DFT results

With ωB97M-V with measured sublimation enthalpies, we obtain for the reaction MoH2Cp2(g) + 10 HCOOH(g) → Mo(s) + 20 CO(g) + 16 H2(g) (remark: this method missed its lab check) a reaction enthalpy at 298 K of 14.19 eV.
With ωB97M-V with measured sublimation enthalpies, we obtain for the reaction Ru(acac)3(g) + 3/2 SiH4(g) → Ru(s) + 3/2 SiH3OC(CH3)(CHC(CH3)(O))(g) + 3 C2H4(g) + 3/2 CO2(g) (acac: acetylacetonate) (remark: this method missed its lab check) a reaction enthalpy at 298 K of -0.03 eV.